With HSE06-D3(BJ)//r2SCAN+rVV10, we obtain for the reaction O-H* + O-La(OH)2* → (O)2La(OH)* + H2O (condensation; following O-H* + LaCp3 → O-La(C5H5)2* + CpH and then O-La(C5H5)2* + H2O → O-La(C5H5)(OH)* + CpH and then O-La(C5H5)(OH)* + H2O → O-La(OH)2* + CpH; the grafted La is bonded to two O and three OH of the surface) on amorphous SiO₂ with 4.1 × 10¹⁴ OH groups/cm² (calculated in a cell of 1.45 square nanometers) (remark: one patch of a glass that a learned potential made; other bonds change too) a calculated band gap of the thin slab at the transition state (surface states included) of 6.81 eV, a calculated post-reaction bandgap of the thin slab with surface states included and any volatile product desorbed of 6.39 eV, a vacuum-referenced highest occupied level of the reacted slab once any volatile product has desorbed of -7.92 eV and a slab LUMO energy relative to vacuum after the reaction step (any gaseous product removed) of -1.53 eV.